First-principles data

amorphous gallium-zinc oxide (1:2 Ga:Zn), Zn atom (neighbours O at 1.87, 1.87, 1.99 and 2.38 Å; nearest metal Zn at 2.75 Å; 4.68 Å from the defect) at an O vacancy (charge +1; the missing O was bonded to 1 Ga and 2 Zn; nearest metals Ga at 1.9 Å, Zn at 2.2 Å, Zn at 2.3 Å, Zn at 3.3 Å and Zn at 3.4 Å) / LAK on r²SCAN geometries (remark: not checked against measurements; a learned potential made the glass; the isotropic part lacks core polarization; this form is never the stable one in HSE06) / ⁶⁷Zn isotropic hf coupling: 27.9 MHz / zinc-67 principal hyperfine parameter A of smallest magnitude: 27.0 MHz / principal ⁶⁷Zn HFCC (middle in magnitude): 27.3 MHz / largest-magnitude principal value of the ⁶⁷Zn hyperfine tensor: 29.4 MHz
InGaZnO₄ in the amorphous state, Zn atom (neighbours O at 1.93, 1.97, 1.99 and 2.07 Å; H at 1.81 Å; nearest metal Zn at 2.80 Å; 1.81 Å from the defect) at an O vacancy holding two H (charge +1; as two H on metals; the missing O was bonded to 1 Ga and 3 Zn; nearest metals Zn at 1.8 Å, Zn at 1.9 Å, Zn at 2.6 Å, Ga at 3.1 Å and In at 3.4 Å) / HSE06 on r²SCAN geometries (remark: a learned potential made the glass; the structure isn't a minimum in HSE06; the isotropic part lacks core polarization; this form is never the stable one in HSE06) / ⁶⁷Zn isotropic hf coupling: -44.7 MHz / zinc-67 principal hyperfine parameter A of smallest magnitude: -32.8 MHz / principal ⁶⁷Zn HFCC (middle in magnitude): -43.8 MHz / largest-magnitude principal value of the ⁶⁷Zn hyperfine tensor: -57.4 MHz
amorphous In-Ga-Zn oxide (In:Ga:Zn = 1:1:4), Zn atom (neighbours O at 1.90, 1.93, 1.96 and 2.07 Å; nearest metal Zn at 3.05 Å; 3.33 Å from the defect) at interstitial H (charge 0; as H on metal; nearest metals Zn at 1.8 Å, Zn at 1.8 Å, Ga at 3.1 Å, In at 3.1 Å and Zn at 3.2 Å) / r2SCAN meta-GGA (remark: a learned potential made the glass; the structure isn't a minimum in HSE06; the isotropic part lacks core polarization; this form is never the stable one in HSE06) / ⁶⁷Zn isotropic hf coupling: -4.7 MHz / zinc-67 principal hyperfine parameter A of smallest magnitude: -4.0 MHz / principal ⁶⁷Zn HFCC (middle in magnitude): -4.8 MHz / largest-magnitude principal value of the ⁶⁷Zn hyperfine tensor: -5.4 MHz
amorphous Ga-Zn oxide (Ga:Zn = 1:5), Zn atom (neighbours O at 1.88, 1.98 and 2.04 Å; H at 1.60 Å; nearest metal Zn at 2.79 Å; 1.6 Å from the defect) at an O vacancy holding one H (charge 0; as H on metal; the missing O was bonded to 4 Zn; nearest metals Zn at 1.7 Å, Zn at 2.1 Å, Zn at 2.2 Å, Zn at 2.7 Å and Ga at 3.2 Å) / r2SCAN meta-GGA (remark: not checked against measurements; a learned potential made the glass; it may ionize in a larger cell; the isotropic part lacks core polarization; this form is never the stable one in HSE06) / ⁶⁷Zn isotropic hf coupling: 63.6 MHz / zinc-67 principal hyperfine parameter A of smallest magnitude: 60.5 MHz / principal ⁶⁷Zn HFCC (middle in magnitude): 60.7 MHz / largest-magnitude principal value of the ⁶⁷Zn hyperfine tensor: 69.7 MHz
non-crystalline In–Ga–Zn oxide with [In]:[Ga]:[Zn] = 1:3:6, Zn atom (neighbours O at 1.91, 1.93 and 1.98 Å; nearest metal Zn at 2.87 Å; 3.93 Å from the defect) at an O vacancy holding one H (charge 0; as H on metal; the missing O was bonded to 1 Ga and 3 Zn; nearest metals Zn at 1.8 Å, Ga at 1.9 Å, Zn at 2.2 Å, Zn at 2.7 Å and Zn at 3.5 Å) / LAK on r²SCAN geometries (remark: not checked against measurements; a learned potential made the glass; it may ionize in a larger cell; the isotropic part lacks core polarization; this form is never the stable one in HSE06) / ⁶⁷Zn isotropic hf coupling: 55.8 MHz / zinc-67 principal hyperfine parameter A of smallest magnitude: 50.2 MHz / principal ⁶⁷Zn HFCC (middle in magnitude): 52.5 MHz / largest-magnitude principal value of the ⁶⁷Zn hyperfine tensor: 64.6 MHz
non-crystalline In–Ga–Zn oxide with [In]:[Ga]:[Zn] = 4:1:1, Zn atom (neighbours O at 1.88, 1.90 and 2.05 Å; nearest metal In at 2.90 Å; 1.92 Å from the defect) at an O vacancy holding one H (charge 0; as H on metal; the missing O was bonded to 2 In, 1 Ga and 1 Zn; nearest metals Zn at 1.9 Å, In at 1.9 Å, Zn at 2.7 Å, In at 2.7 Å and In at 3.5 Å) / LAK on r²SCAN geometries (remark: not checked against measurements; a learned potential made the glass; it may ionize in a larger cell; the isotropic part lacks core polarization; this form is never the stable one in HSE06) / ⁶⁷Zn isotropic hf coupling: 216 MHz / zinc-67 principal hyperfine parameter A of smallest magnitude: 203 MHz / principal ⁶⁷Zn HFCC (middle in magnitude): 208 MHz / largest-magnitude principal value of the ⁶⁷Zn hyperfine tensor: 236 MHz
amorphous gallium-zinc oxide (2:1 Ga:Zn), Zn atom (neighbours O at 1.90, 1.90 and 1.95 Å; nearest metal Zn at 2.99 Å; 2.35 Å from the defect) at an O vacancy (charge +1; the missing O was bonded to 2 Ga and 1 Zn; nearest metals Ga at 1.8 Å, Zn at 2.4 Å, Ga at 3.0 Å, Ga at 3.1 Å and Ga at 3.2 Å) / LAK on r²SCAN geometries (remark: not checked against measurements; a learned potential made the glass; the isotropic part lacks core polarization; this form is never the stable one in HSE06) / ⁶⁷Zn isotropic hf coupling: 2.2 MHz / zinc-67 principal hyperfine parameter A of smallest magnitude: 0.5 MHz / principal ⁶⁷Zn HFCC (middle in magnitude): 1.4 MHz / largest-magnitude principal value of the ⁶⁷Zn hyperfine tensor: 4.6 MHz
amorphous Ga-Zn oxide (Ga:Zn = 1:1), Zn atom (neighbours O at 1.91, 1.94 and 1.97 Å; nearest metal Ga at 2.91 Å; 1.96 Å from the defect) at an O vacancy (charge +1; the missing O was bonded to 2 Ga and 1 Zn; nearest metals Ga at 1.8 Å, Zn at 2.0 Å, Ga at 2.7 Å, Ga at 3.5 Å and Ga at 3.6 Å) / r2SCAN meta-GGA (remark: not checked against measurements; a learned potential made the glass; the isotropic part lacks core polarization; this form is never the stable one in HSE06) / ⁶⁷Zn isotropic hf coupling: 55.9 MHz / zinc-67 principal hyperfine parameter A of smallest magnitude: 50.6 MHz / principal ⁶⁷Zn HFCC (middle in magnitude): 51.9 MHz / largest-magnitude principal value of the ⁶⁷Zn hyperfine tensor: 65.2 MHz
amorphous indium-zinc oxide (1:5 In:Zn), Zn atom (neighbours O at 1.94, 1.95 and 1.95 Å; nearest metal Zn at 2.81 Å; 2.3 Å from the defect) at an O vacancy (charge +1; the missing O was bonded to 4 Zn; nearest metals Zn at 1.8 Å, Zn at 2.1 Å, Zn at 2.3 Å, Zn at 2.6 Å and Zn at 3.6 Å) / LAK on r²SCAN geometries (remark: not checked against measurements; a learned potential made the glass; it may ionize in a larger cell; the isotropic part lacks core polarization; this form is never the stable one in HSE06) / ⁶⁷Zn isotropic hf coupling: 122 MHz / zinc-67 principal hyperfine parameter A of smallest magnitude: 114 MHz / principal ⁶⁷Zn HFCC (middle in magnitude): 116 MHz / largest-magnitude principal value of the ⁶⁷Zn hyperfine tensor: 137 MHz